Computed values

r²SCAN molecular dynamics gives the recoil ejection of Hf from the surface of bare a-HfO2 (T = 0 K, cell area A = 1.19 nm², E_recoil = 19.41 eV, outward and ⊥ surface, Hf bound to 5 substrate O atoms, height −1.85 Å relative to the topmost atom, single trajectory) (remark: may be off, as the trajectory didn't conserve energy well; a learned potential made the glass) a gain in potential energy (at 136.15 fs) of 13.26 eV, a gain in potential energy (at 196.42 fs) of 13.14 eV and a gain in potential energy (at 253.88 fs) of 13.46 eV.
r²SCAN molecular dynamics predicts that one impact of a neutral 25 eV H atom on initially bare Si(100), with buckled dimers (p(2×2)), after adding 10.2 Cl per nm² (incident along the normal, aimed at a point 0.1 Å from the highest Si atom, on a line that passes 1.85 Å from Cl 1.0 Å above the top and 0.10 Å from Si at the top, slab at 0 K, depths below the host's highest atom, negative above it) (remark: the pseudopotentials make the closest collision's repulsion too low; one trajectory, not a mean) has a gain in potential energy (at 5.5 fs) of 4.40 eV, a gain in potential energy (at 6.6 fs) of 1.02 eV, a gain in potential energy (at 7.5 fs) of 0.50 eV, a gain in potential energy (at 8.5 fs) of 0.35 eV, a gain in potential energy (at 9.5 fs) of 0.48 eV and a gain in potential energy (at 50.1 fs) of 2.17 eV.